Calculated properties

We ran SCAN+rVV10 on Mn₂Ge (#189) and found that its density of states within about 0.2 eV of the Fermi level is 0.421 states/eV per atom, its spin polarisation near the Fermi level is -50.19 % and its largest spin moment on one atom is 3.261 μB.
We ran GGA-PBEsol on ordered Cd₀.₅Hg₀.₅S₀.₅Te₀.₅ (#156) ((112̄0) biaxial strain, ε∥ = +1.5%, ε⊥ = 0) and found that its energy relative to the unstrained cell is 3.934 meV/atom and its mean in-plane stress, positive in tension is 1.518 GPa.
We ran PBEsol+DMFT on NiPt₂Fe₄Mn (#10) (ordered P2/m structure) and found that its largest lasting moment of a d shell in the paramagnet is 3.545 μB and its largest instantaneous moment of a d shell is 3.717 μB.
When cuprous ferrite (#194) (+−+− spin arrangement) is calculated with GGA-PBEsol, the largest spin moment on one atom is 1.035 μB, the energy relative to the parallel start is 5.523 meV per Fe atom and the density of states within about 0.4 eV of the Fermi level is 0.636 states/eV per atom. Experiment gives CuFeO2 (delafosite, R-3m) an ordered moment of 4.4 μB (for Fe).